First-principles data

Compound & Space group & System & Method & Remark & Result \\
\hline
gaseous CuCp(NCMe) & - & name: (acetonitrile)(cyclopentadienyl)copper & binary-encounter-Bethe (BEB) theory on G0W0 levels//ωB97X-D3(BJ) & not checked against measurements & total ionization cross section at an incident electron energy of 50 eV 21.9 Å²; total ionization cross section at an incident electron energy of 70 eV 23.5 Å²; total ionization cross section at an incident electron energy of 100 eV 23.4 Å²; total ionization cross section at an incident electron energy of 200 eV 19.5 Å²; total ionization cross section at an incident electron energy of 500 eV 12.2 Å²; total ionization cross section at an incident electron energy of 1000 eV 7.65 Å² \\
zincblende GaAs & F-43m, No. 216 & V$_{As}$–Be$_{Ga}$ center, charge 0, atom: As with 1 Be at 2.21 Å and 3 Ga at 2.45 to 2.46 Å, 2.2 Å from the defect & PBEsol ΔSCF on r2SCAN geometries & such values missed their lab check; one k-point can split like atoms by about 0.3 eV & As 3d core-level shift relative to the perfect crystal -0.16 eV \\
amorphous InGaZnO$_4$ surface with 6.9 OH groups per nm² & - & band of the O-H stretch of OH bonded to Ga and Mo (one mode per cell) at the reacting site after the step O-H* + MoO2Cl2 → O-MoO2Cl* + HCl, 1.2 nm² supercell & rev-vdW-DF2 & one small patch, and a learned potential made the glass; the product may have lower forms & average length of the bonds undergoing the stretching vibration 0.973 Å \\
reaction Cu(hfac)(cod)* → Cu(cod)* + hfac* on Al/Cu-terminated θ-CuAl2(101) & - & cod: 1,5-cyclooctadiene, hfac: hexafluoroacetylacetonate & r2SCAN+rVV10//rev-vdW-DF2 & this method puts whole depositions too far uphill; the surface itself rearranges & reaction energy relative to isolated adsorbed species, without coadsorbate interactions -0.45 eV \\
adsorbate-free Pd(111) & - & C atom (in C2H5; bonded to 3 H and C; one of 2 alike) of reacted AlEt3 (split into C2H5Al (on Pd) and 2 × C2H5 (on Pd)), surface coverage 0.95 nm⁻² & r2SCAN on r2SCAN+rVV10 geometries & other products may be lower & ground-state QTAIM charge of C -0.02 e; C Bader charge (core-hole state, incl. hole charge) -1.13 e; change in adsorbate Bader electron population from the ground state to the core-hole state (overestimates electron transfer) 0.58 \\
the gas-phase abstraction Ru(cod)(CO)3 + H → Ru(cyclo[CH2CH2CHCHCH2CHCHCH])(CO)3 + H2 & - & cod: 1,5-cyclooctadiene & ωB97X-D3(BJ) & - & activation entropy at 298 K and 1 bar relative to the separated reactants on the doublet surface -95.7 J/(mol K); zero-point energy correction to the activation enthalpy from separated reactants (doublet pathway) -7.1 kJ mol⁻¹ \\
amorphous Ga-Zn oxide (Ga:Zn = 1:5) & - & O atom (neighbours Ga at 1.86 Å (which has 5 O), Ga at 1.90 Å (4 O), Zn at 2.04 Å (4 O), Zn at 2.17 Å (4 O)), defect-free, quenched sample 6, 1 eV broadening, energy scale calibrated to ZnO's measured peak & r2SCAN with half a core hole & not checked against measurements; a learned potential made the glass & O K-edge absorption cross section at the 1st of 2 peaks 1.46 Mb; O K-edge absorption cross section at the 2nd of 2 peaks 0.68 Mb \\
In-Ga-Zn oxide (amorphous, 3:2:1 metal atomic ratio) & - & Zn atom (neighbours O at 1.87, 1.89 and 2.01 Å; nearest metal Zn at 3.18 Å; 2.47 Å from the defect) at an O vacancy (charge +2; the missing O was bonded to 1 In, 1 Ga and 2 Zn; nearest metals Ga at 2.3 Å, Zn at 2.3 Å, Zn at 2.5 Å, In at 2.6 Å and Zn at 3.1 Å) & LAK ΔSCF on r2SCAN geometries & not checked against measurements; a learned potential made the glass; without the cell's charged background, about 0.2 eV higher per unit of positive charge & Zn 2p chemical shift in binding energy, referenced to the average of all Zn sites in the defect-free film 0.80 eV \\
Zn diffusion along the coincidence interface of Ru(0001) with Si-terminated 3C-SiC(111) & - & matched at 4:3 surface cells, rotated by 30°, SiC strained by 1.4% and 1.4% & RPBE & the same calculation in r2SCAN missed its lab check; an idealized interface & activation energy for diffusion along [2-1-10] (including any defect formation energy) 3.45 eV; activation energy for diffusion along [01-10] (including any defect formation energy) 3.45 eV; activation energy difference relative to bulk diffusion, along the easiest direction -0.96 eV; E$_a$,gb(min) − E$_a$,bulk + ΔE$_{seg}$ -1.67 eV \\
zincblende BAs & - & Cl$_{As}$ defect, +2 charge state, excluding phonon scattering by free carriers & r2SCAN + T-matrix and Boltzmann transport & this method missed its lab check on dopants that give free carriers; rough, as it's largely extrapolated to long waves; rough, as an atom is too loosely held to be harmonic & lattice thermal conductivity (LTC) with 1 × 10^21 defects/cm^3 at T = 300 K 13.5 W/mK \\
H/Ge(110) (H-capped everywhere but the reacting site) & - & band of the bend of GeH bonded to three Ge (2 modes per cell) beside the reacting site before the step PH3(g) → PH2* + H* (at two bonded surface atoms (bare Ge and bare Ge)), 1.4 nm² supercell & r2SCAN+rVV10 & - & harmonic wavenumber of the lowest mode in the band 566 1/cm; highest harmonic frequency in the band 580 1/cm \\
bare β-Ga2O3(010) & - & ordered monolayer of the amine C8H19N (R-NH2 → RNH2*, R = octyl), 1.46 molecules per nm², 1 per cell & optB88-vdW on rev-vdW-DF2 geometries & this kind of calculation missed its lab check; such changes were mostly too negative & surface-dipole contribution to the work function change on coating (vacuum-level step, no band bending) -1.15 eV \\
reaction Ti(CH3)2Cp2* → Ti(CH3)Cp2* + CH3* on Si-terminated C54-TiSi2(111) precovered with 3.9 N(CH3)2 per nm² & - & 1.82 nm² surface supercell & harmonic transition-state theory on rev-vdW-DF2 & this method missed its lab check on clean surfaces' barriers; the search may have missed a lower arrangement of the layer; may be too fast, as any rise to the separated fragments isn't counted & decadic logarithm of the forward rate coefficient in s⁻¹ at 200 °C 2.7; decadic logarithm of the forward rate coefficient in s⁻¹ at 300 °C 4.3; decadic logarithm of the forward rate coefficient in s⁻¹ at 400 °C 5.5; base-10 logarithm of the reaction probability per incident gas molecule at 300 °C, if not blocked by the layer -8.7 \\
first transition state in the aqueous oxidation of the Si-Si bond of SiH(OH)-Si on an edge of a ten-atom cage cut from silicon and capped with H, as on a (100) face (a cluster model of silicon) by ClO⁻ & - & 3 further explicit waters, etchant at 1 mol/L, multistep oxidation; at this point: Si-O forms & ωB97M-V/SMD//B3LYP-D4 & - & Wiberg bond order between the central Si and the leaving Si 0.92; IAO atomic charge at the Si centre 0.82 e; IAO charge q(Si) of the leaving atom -0.03 e; WBI of the forming Si–O bond 0.19 \\
hexagonal AlN & P6$_3$mc, No. 186 & Al PKA, wurtzite, PKA bonded to 4 N, 192-atom supercell at 0 K, recoil direction [-0.73 1 -0.27 -0.28], 43° from the direction to a bonded neighbor, impact parameter 1.0 Å with the N atom 3.5 Å ahead, single trajectory at a PKA energy of 88.7 eV & r2SCAN molecular dynamics & - & E$_{pot}$(t = 36.65 fs) − E$_{pot}$(perfect crystal) 48.47 eV; E$_{pot}$(t = 54.96 fs) − E$_{pot}$(perfect crystal) 61.71 eV; E$_{pot}$(t = 80.21 fs) − E$_{pot}$(perfect crystal) 60.56 eV; E$_{pot}$(t = 120.4 fs) − E$_{pot}$(perfect crystal) 47.92 eV; E$_{pot}$(t = 181.3 fs) − E$_{pot}$(perfect crystal) 43.10 eV; E$_{pot}$(t = 270.39 fs) − E$_{pot}$(perfect crystal) 31.04 eV \\
Cl-terminated Si$_{0.5}$Ge$_{0.5}$(100)-(2×1) (one Cl per dimer atom) & - & one impact of a neutral 25 eV Ar atom, at normal incidence, aiming point 0.1 Å from the highest-lying atom (Cl), impact line 0.10 Å from Cl 2.0 Å higher than the top and 0.75 Å from Ge at the top, slab temperature 0 K & r2SCAN+rVV10 on r2SCAN geometries & not checked against measurements; not converged with the k-mesh; one trajectory, not a mean & energy of the relaxed post-impact slab and all outgoing species at rest, relative to the initial slab plus the isolated projectile 6.82 eV \\
β-Si3N4 & P63/m & Rh on Si's site, charge 0, spin 1/2, about Cs symmetry, nucleus: Si with 4 N at 1.71 to 1.75 Å, 2.96 Å from the atom with the most spin, mean of 2 alike & PBEsol on HSE06 geometries & the isotropic part lacks core polarization & ²⁹Si a$_{iso}$ -9.31 MHz; ²⁹Si anisotropic HFCC A$_{aniso}$ (A∥ = A$_{iso}$ + 2A_aniso) -0.88 MHz \\
gaseous Co(CO)(NO)(py) & - & name: carbonyl(nitrosyl)(pyridine)cobalt & r2SCAN-D4//ωB97X-D3(BJ) & not checked against measurements & vertical ionization energy 6.65 eV; adiabatic ionization energy (AIE) 6.71 eV; vertical EA 1.02 eV; adiabatic electron affinity 1.33 eV; VDE of the anion 1.40 eV \\
ferroelectric SrBi$_2$Ta$_2$O$_9$ & - & Ir$_{Sr}$ defect & DFT (r2SCAN) & the spin is unsure & number of unpaired electrons per defect of charge +3 0.0; number of unpaired electrons per defect of charge +2 1; number of unpaired electrons per defect of charge +1 0.0; number of unpaired electrons per defect of charge -1 0.0; m$_{loc}$(Ir), q = +2, PAW-sphere projection 0.64 Bohr magnetons \\
amorphous In-Zn oxide (In:Zn = 5:1) & - & In atom (bonded to 5 O; to 6 O without the defect; 2.26 Å from the defect) at an O vacancy (charge +2; the missing O was bonded to 3 In; nearest metals In at 2.3 Å, In at 2.5 Å, In at 3.2 Å, In at 3.6 Å and In at 3.7 Å) & DFT (r2SCAN) & such values missed their lab check, which had only other elements; a learned potential made the glass; includes a lasting rearrangement of the glass & C_Q (e²qQ/h) of ¹¹⁵In 296 MHz; η (EFG) 0.61 \\
CH$_3$NC(CH$_3$)O* dissociation to CH$_3$C(O)NCH$_2$* + H* at the (111) surface of copper & - & - & rev-vdW-DF2 & not checked against measurements & reaction energy relative to isolated adsorbed species, without coadsorbate interactions 0.74 eV \\
Ir(cyclo[CCH2CH2CHCHCH2CH2CH])(MeCp) adsorbed on Ir(111) precovered with 3.7 N per nm² & - & 1.61 nm² cell & r2SCAN+rVV10//rev-vdW-DF2 & the same calculation in rev-vdW-DF2 missed its lab check on clean surfaces; an adsorbate's ring lies on the surface, and has nearly left its metal & E$_{form}$ (ref. Ir(s), CH$_4$(g), H$_2$(g)) 13.35 eV; change in adsorption energy relative to the clean surface (positive = weaker binding) 0.79 eV \\
RhAl & Pm-3m & In migration by the vacancy mechanism, on Al's site, paired with a vacancy of Al, rich limits set by the pure elements or spontaneous vacancies, ignoring other compounds & PBEsol on r2SCAN geometries & the same calculation in r2SCAN missed its lab check; diffusion in real samples may be far faster & diffusion activation energy at the equilibrium vacancy concentration under Rh-rich conditions 2.07 eV; diffusion activation energy at the equilibrium vacancy concentration under Al-rich conditions 4.00 eV \\
S on N's site with added H near the interface of Si3N4 on the polar faces of GaN & - & 3.9 Å into the GaN from interface 1, the Ga face, (0001), of GaN against Si3N4 & hybrid DFT (HSE06) & one site in one model; this method missed its lab check & +2/0 trap level above the GaN valence band edge 2.64 eV \\
amorphous SiO$_2$ surface with 4.1 OH groups per nm² & - & band of the Hf-N stretch of N bonded to two C and Hf (mixed with the rock of CH3 bonded to N; symmetric N-C stretch of CH3 bonded to N; one mode per cell) at the reacting site before the step O-H* + (O)2Hf(C5H5)(NMe2)* → (O)3Hf(C5H5)* + HNMe2 (earlier: HfCp(NMe2)3 binds at O-H and loses NMe2 as HNMe2, then the grafted group loses NMe2 as HNMe2 to another O-H), 1.5 nm² supercell & DFT (PBEsol) & not checked against measurements; one small patch, and a learned potential made the glass; rough, from few k-points & per-cell infrared absorption intensity summed over x and y in the surface plane 43 km/mol \\
gaseous BCl2(NC4H8)⁻ & - & doublet, anion of: dichloro(pyrrolidino)borane & ωB97X-D3(BJ) & the ion is at best metastable & zero-point vibrational energy (ZPVE) 3.407 eV \\
RuCl2(CO)3(ads) on Si-precovered Ru(0001) with an Si areal density of 12.6 × 10^14 cm⁻² & - & surface cell area 1.59 nm² & RPBE//rev-vdW-DF2 & the same calculation in rev-vdW-DF2 missed its lab check on clean surfaces; the surface itself rearranges; an adsorbed state may be short-lived; it may split as it lands; the layer has a lower arrangement that the search missed; the search may have missed a lower arrangement of the layer; the clean surface's cell may differ in width & change in adsorption energy relative to the clean surface (positive = weaker binding) 1.15 eV \\
N_O near the Al$_2$O$_3$/GaN(0001) interface & - & a-Al$_2$O$_3$ on Ga-face GaN(0001), interface 1, 1.1 Å into the a-Al$_2$O$_3$, 2 Al + 1 Ga neighbours & hybrid DFT (HSE06) & one site in one model; its depth differs with its charge; this method missed its lab check & one third of the trace of the 14N hyperfine tensor A, atom with the most spin, charge state +2 36.3 MHz \\
the gas-phase protolysis InF3 + (CH3)3CNH2 → In((CH3)3CNH)F2 + HF & - & - & ωB97X-D3(BJ) & - & In-N bond length in the first product (bond formed by the reaction) 1.99 Å; Mayer bond order between the newly bonded In and N atoms in the first product 1.10; net atomic charge of In in the first product by Hirshfeld partitioning 0.81 e; H-F bond length in the second product (bond formed by the reaction) 0.93 Å; BO_Mayer(H–F) of the new bond in product 2 0.97 \\
HfZrO$_4$ & Pc, No. 7 & V$_{O}$–Y$_{Zr}$ center, polar orthorhombic phase, Hf and Zr in alternate (001) planes, charge 0, spin 1/2, on the O site with 1 Hf and 2 Zr at a mean 2.11 Å, about C1 symmetry, nucleus: O with 2 Zr at 2.10 to 2.36 Å and 2 Hf at 2.17 to 2.20 Å, 2.2 Å from the atom with the most spin & hybrid DFT (HSE06) & - & ¹⁷O principal hyperfine coupling constant (smallest in magnitude) -8.19 MHz; intermediate-magnitude principal value of the ¹⁷O hyperfine tensor -8.38 MHz; ¹⁷O principal hyperfine coupling constant (largest in magnitude) -22.4 MHz; core contribution to the ¹⁷O Fermi contact term 3.04 MHz \\
an O vacancy near the interface of Si4O5N2 on Si(001) & - & 4.7 Å into the amorphous Si4O5N2 from interface 1, total charge 0, reaction: among the atoms of Si-Si + HF, a step that breaks F-H and forms Si-H and Si-F & hybrid DFT (HSE06) & one path at one site in one model; the products have a lower arrangement; not checked against measurements & E$_{FS}$ − E(site⁰) − E(HF, gas) -3.67 eV \\
In-Ga-Zn oxide (amorphous, 10:1:1 metal atomic ratio) & - & O atom (bonded to 3 In; to 3 In and 1 Zn without the defect; 2.25 Å from the defect) at an O vacancy (charge +2; the missing O was bonded to 4 In; nearest metals In at 2.1 Å, In at 2.4 Å, In at 2.4 Å, In at 2.7 Å and In at 3.6 Å) & LAK on r2SCAN geometries & such values missed their lab check; a learned potential made the glass & ¹⁷O quadrupole coupling C_Q (eQV_zz/h) 4.71 MHz \\